First-principles data

compound; symmetry; system; theory; remark; result
Hg2CdTe3; Cc; -; HSE06; -; theoretical smallest direct gap 0.48 eV
Ni4Pd2In2N; I4/mmm; (001) surface, no spin; r²SCAN; -; E_surf 1.3 J/m²
Ca5CuV3O13; P63/m; -; r²SCAN; -; magnetic moment 0.0 Bohr magnetons per atom
ordered BeSe0.5S0.5; P6_3mc; -; HSE06; -; theoretical electronic band gap 4.0 eV
BiScSnO6; P321; -; G0W0 from r2SCAN; -; theoretical fundamental band gap from G₀W₀ 3.00 eV
C3F4; Pbcn; (110) slab; r2SCAN+rVV10; -; E_surf 0.2 J/m²
SrMg6Al6Ti2O20; R-3; -; r2SCAN+U; -; "theoretical smallest direct gap 4.25 eV; theoretical SOC-corrected band gap 4.22 eV"
Ca18Mg5PtO24; P-1; -; PBE0; -; cell volume per atom 13 Å³ per atom
Sc5O7; C2/m; -; r2SCAN+rVV10; -; "ρ 4.30 g/cm^3; decomposition energy (negative if stable) 44 meV per atom; crystal binding energy relative to isolated atoms 7.18 eV/atom; electronic density of states at the Fermi level N(EF) 0.11 per eV per atom"
Rb2NaNbF6; I4/mmm; -; r2SCAN, with faces that a learned potential relaxed and DFT didn't; -; E_f (5 nm NP, from slabs relaxed by MLIP, not DFT) -3.022 eV/atom
La2Se2S; Pnma; -; r2SCAN+rVV10; -; bulk modulus B 67 GPa
Na2CaCl4; Pbam; -; r²SCAN; -; "ρ 2.19 g/cm^3; decomposition energy (negative if stable) 13 meV per atom; crystal binding energy relative to isolated atoms 3.70 eV/atom"
MgCoGa2; Pnma; (010) surface, no spin; r²SCAN; -; E_surf 1.3 J/m²
Ag2Te3O8; P-1; -; r²SCAN; -; formation enthalpy -0.8 eV/atom
Al3AsS3; Cmc2_1; (010) slab; r2SCAN+rVV10; -; E_vac − E_VBM 6.6 eV
AlGeSe4; I-42m; -; r2SCAN+rVV10; -; bulk modulus B 27 GPa
Cu2Si2O5; P1; -; r2SCAN+U+rVV10; -; bulk modulus B 35 GPa
AlSiCN; P3m1; -; r²SCAN; -; decomposition energy (negative if stable) 30 meV per atom
nickel pyrovanadate; C2/m; (021) slab; HSE06, as a correction to r2SCAN+rVV10; about 0.8 eV less on a face of like energy; "ionization energy I from DFT-HSE06 8.66 eV; depth of the HSE06 conduction band edge below the vacuum level at the most stable surface 5.47 eV"
Cs2Zn2BeTe4; Ibam; -; r²SCAN; -; bulk modulus B 23 GPa
Ba19Se21; C2/m; -; r2SCAN+rVV10; -; formation enthalpy -2.3 eV/atom
Ni7CuSi16; Fm-3m; -; r²SCAN; -; "ρ 4.84 g/cm^3; decomposition energy (negative if stable) 44 meV per atom; electronic density of states at the Fermi level N(EF) 0.32 per eV per atom"
Ga2Ge2O7; C2/m; -; r2SCANh; -; "theoretical smallest direct gap 4.47 eV; theoretical SOC-corrected band gap 4.35 eV; ρ 5.38 g/cm^3; decomposition energy (negative if stable) 83 meV per atom"
tungsten hexaazide; P-3; (10-11) slab; r2SCAN+rVV10; perhaps lowered by a distortion; E_surf 0.1 J/m²